bixbyite Y2O3 exposing an adsorbate-free (111) plane, surface Y atom (bonded to 5 O, and to Cl of the adsorbate; 0.8 Å below the adsorbate-free surface's top heavy atom; one of 3 alike) beside reacted MoO2Cl2 (split into ClMoO2 (on O and Y) and Cl (on Y)), coverage 0.52 per nm² by r2SCAN ΔSCF on r2SCAN+rVV10 geometries (remark: its lab check passed, but had no case like this; its calibration, in a metal, may not carry over; other products may be lower; less sure for a transition metal in a compound) → Y 3d5/2 XPS peak position on a binding-energy scale zeroed at the adsorbate-free surface's vacuum level and calibrated with one measured line 160.91 eV